At the DFT-r2SCAN level, cubic rocksalt (B1) AlN with 8.33% lanthanum substitution on the cation sublattice (unstressed, disorder represented by a single Al$_{44}$La$_{4}$N$_{48}$ quasirandom cell) (remark: the same calculation in r2SCAN+rVV10 missed its lab check) shows a ΔE vs. wurtzite (B4) of 440.7 meV per formula unit.

According to r2SCAN+rVV10, the planar-constrained layered hexagonal phase of Al$_{0.67}$Sc$_{0.33}$N with 8.33% of the cations replaced by Be and 8.33% of the anions by O (unstressed, disorder represented by a single Al$_{28}$Sc$_{16}$Be$_{4}$N$_{44}$O$_{4}$ quasirandom cell) (remark: not checked against measurements) has a ΔE vs. wurtzite (B4) of 91.1 meV per formula unit.

According to r2SCAN+rVV10, the layered hexagonal polymorph of AlN (kept unbuckled) with yttrium on 16.7% of all metal sites (those of one basal plane filled before the adjacent plane is started) (Al$_{40}$Y$_{8}$N$_{48}$ supercell, cell shape and volume relaxed to zero stress) (remark: not checked against measurements) has a ΔE vs. wurtzite (B4) of 238.6 meV per formula unit.

According to DFT-r2SCAN, zinc blende Al$_{0.75}$Sc$_{0.25}$N doped with 4.17% Gd on the cation sites (unstressed, disorder represented by a single Al$_{34}$Sc$_{12}$Gd$_{2}$N$_{48}$ quasirandom cell) (remark: not checked against measurements) has a ΔE vs. wurtzite (B4) of 112.3 meV per formula unit.

At the DFT-PBEsol level, layered hexagonal (held flat) GaN with Sc on 16.7% of the cation sites, with the dopants confined to every second basal plane (stress-free, Ga40Sc8N48 cell) (remark: not checked against measurements) shows a ΔE vs. wurtzite (B4) of 324.3 meV per formula unit.

According to DFT-r2SCAN, cubic rocksalt (B1) Al$_{0.83}$Sc$_{0.17}$N with 8.33% yttrium substitution on the cation sublattice (unstressed, disorder represented by a single Al$_{36}$Sc$_{8}$Y$_{4}$N$_{48}$ quasirandom cell) (remark: the same calculation in r2SCAN+rVV10 missed its lab check) has a ΔE vs. wurtzite (B4) of 273.8 meV per formula unit.

At the DFT-PBEsol level, GaN, layered hexagonal, buckling suppressed by constraint, cation-site dopants Mg (16.7%) and Nb (8.33%) (unstressed, disorder represented by a single Ga$_{36}$Mg$_{8}$Nb$_{4}$N$_{48}$ quasirandom cell) (remark: not checked against measurements) shows a ΔE vs. wurtzite (B4) of 296.6 meV per formula unit.

At the DFT-r2SCAN level, a rocksalt (RS) AlN supercell with 12.5 substitutional Be atoms per 100 cation sites and 4.17 compensating vacancies per 100 N sites (unstressed, disorder represented by a single Al$_{42}$Be$_{6}$N$_{46}$ quasirandom cell) (remark: the same calculation in r2SCAN+rVV10 missed its lab check) shows a ΔE vs. wurtzite (B4) of 363.7 meV per formula unit.

At the DFT-PBEsol level, cubic rocksalt (B1) Ga$_{0.75}$Sc$_{0.25}$N with 50% aluminum substitution on the cation sublattice (unstressed, disorder represented by a single Al$_{24}$Sc$_{12}$Ga$_{12}$N$_{48}$ quasirandom cell) (remark: the same calculation in r2SCAN+rVV10 missed its lab check) shows a ΔE vs. wurtzite (B4) of 213.2 meV per formula unit.

At the DFT (LDA) level, Mg/Hf co-doped zinc-blende GaN (12.5% Mg and 12.5% Hf, as fractions of cation sites) (unstressed, disorder represented by a single Ga$_{36}$Mg$_{6}$Hf$_{6}$N$_{48}$ quasirandom cell) (remark: not checked against measurements) shows a ΔE vs. wurtzite (B4) of 11.7 meV per formula unit.

According to DFT-r2SCAN, Zn/Ti co-doped rocksalt AlN with 8.33% Zn and 8.33% Ti on the cation sites (unstressed, disorder represented by a single Al$_{40}$Zn$_{4}$Ti$_{4}$N$_{48}$ quasirandom cell) (remark: the same calculation in r2SCAN+rVV10 missed its lab check) has a ΔE vs. wurtzite (B4) of 312.5 meV per formula unit.

At the HSE06 on r2SCAN+rVV10 geometries level, cubic rocksalt (B1) Al$_{0.67}$Sc$_{0.33}$N with 4.17% lutetium substitution on the cation sublattice (unstressed, disorder represented by a single Al$_{30}$Sc$_{16}$Lu$_{2}$N$_{48}$ quasirandom cell) (remark: the same calculation in r2SCAN+rVV10 missed its lab check) shows a ΔE vs. wurtzite (B4) of 124.8 meV per formula unit.

At the DFT-PBEsol level, (Mg, O)-codoped zb-Al$_{0.67}$Sc$_{0.33}$N (Mg on 2.08% of cation sites, O on 2.08% of anion sites) (unstressed, disorder represented by a single Al$_{31}$Sc$_{16}$MgN$_{47}$O quasirandom cell) (remark: not checked against measurements) shows a ΔE vs. wurtzite (B4) of 103.5 meV per formula unit.

According to DFT-r2SCAN, Zn/Si co-doped zinc-blende GaN (16.7% Zn and 16.7% Si, as fractions of cation sites) (unstressed, disorder represented by a single Ga$_{32}$Zn$_{8}$Si$_{8}$N$_{48}$ quasirandom cell) (remark: not checked against measurements) has a ΔE vs. wurtzite (B4) of -15.8 meV per formula unit.

According to DFT-PBEsol, zinc blende AlN with La on 16.7% of the cation sites (stress-free, one quasi-random Al40La8N48 cell) (remark: not checked against measurements) has a ΔE vs. wurtzite (B4) of 132.7 meV per formula unit.

At the DFT-r2SCAN level, Al$_{0.75}$Sc$_{0.25}$N with 4.17% cation-site La doping in the layered-hexagonal (h-BN-type) phase, layers held planar (unstressed, disorder represented by a single Al$_{34}$Sc$_{12}$La$_{2}$N$_{48}$ quasirandom cell) (remark: not checked against measurements) shows a ΔE vs. wurtzite (B4) of 183.6 meV per formula unit.

According to DFT-PBEsol, Mg/Si co-doped zinc-blende GaN (8.33% Mg and 8.33% Si, as fractions of cation sites) (unstressed, disorder represented by a single Ga$_{40}$Mg$_{4}$Si$_{4}$N$_{48}$ quasirandom cell) (remark: not checked against measurements) has a ΔE vs. wurtzite (B4) of -8.7 meV per formula unit.

At the r2SCAN+rVV10 level, layered hexagonal (held flat) GaN with Ca on 4.17% of the cation sites and Ta on 2.08% of the cation sites (stress-free, one quasi-random Ga45Ca2TaN48 cell) (remark: not checked against measurements) shows a ΔE vs. wurtzite (B4) of 425.3 meV per formula unit.

At the r2SCAN+rVV10 level, cubic rocksalt (B1) AlN with 50% lutetium substitution on the cation sublattice (unstressed, disorder represented by a single Al$_{24}$Lu$_{24}$N$_{48}$ quasirandom cell) (remark: this method missed its lab check) shows a ΔE vs. wurtzite (B4) of 149.2 meV per formula unit.

According to r2SCAN+rVV10, zinc-blende-type Al$_{0.67}$Sc$_{0.33}$N alloyed with Si, with cation-site fractions of 12.5% Si and 4.17% compensating vacancies (unstressed, disorder represented by a single Al$_{24}$Sc$_{16}$Si$_{6}$N$_{48}$ quasirandom cell) (remark: not checked against measurements) has a ΔE vs. wurtzite (B4) of 99.9 meV per formula unit.

According to DFT (LDA), AlN, layered hexagonal, buckling suppressed by constraint, cation-site dopants Ca (4.17%) and Ta (2.08%) (unstressed, disorder represented by a single Al$_{45}$Ca$_{2}$TaN$_{48}$ quasirandom cell) (remark: not checked against measurements) has a ΔE vs. wurtzite (B4) of 158.5 meV per formula unit.

At the DFT-r2SCAN level, layered hexagonal (held flat) Al0.75Sc0.25N with Zn on 18.8% of the cation sites and compensating vacancies on 6.25% of the N sites (stress-free, one quasi-random Al27Sc12Zn9N45 cell) (remark: not checked against measurements) shows a ΔE vs. wurtzite (B4) of 58.0 meV per formula unit.

According to r2SCAN+rVV10, zincblende Ga$_{0.75}$Sc$_{0.25}$N doped with O on 12.5% of anion sites and compensated by vacancies on 4.17% of cation sites (unstressed, disorder represented by a single Ga$_{34}$Sc$_{12}$N$_{42}$O$_{6}$ quasirandom cell) (remark: not checked against measurements) has a ΔE vs. wurtzite (B4) of 52.6 meV per formula unit.

At the DFT-PBEsol level, GaN, layered hexagonal, buckling suppressed by constraint, cation-site dopants Sr (8.33%) and Sn (8.33%) (unstressed, disorder represented by a single Ga$_{40}$Sr$_{4}$Sn$_{4}$N$_{48}$ quasirandom cell) (remark: not checked against measurements) shows a ΔE vs. wurtzite (B4) of 396.1 meV per formula unit.